r²SCAN run on tetragonal Cr2Rh3 (space group I4/mmm), (105) slab finished: E_surf = 2.10 J/m^2
HSE run on half-Heusler PdSnTi finished: computed smallest direct band-gap energy E_g,dir = 1.65 eV, bandgap calculated with spin–orbit coupling (SOC) = 0.71 eV